DFT results

Q: What does transition-state theory on optB88-vdW//r2SCAN+rVV10 give for tricarbonyl(1,3-cyclohexadiene)ruthenium adsorbed on a full inhibitor layer of acetic acid (bound by AcOH + OH* → C2H3O2* + H2O; 0.7 per nm²) on model SiOCH: methylated a-SiO2, 2.8 Si-CH3 nm⁻², 1.4 OH nm⁻² (10 Pa gas pressure, 1.45 nm² cell) (remark: not checked against measurements; one patch of a glass that a learned potential made; the slab may have a lower form; with estimated vibrations)?
A: The log10 of the equilibrium fractional coverage by the intact molecule, ignoring reactions (250 °C) is -7.6.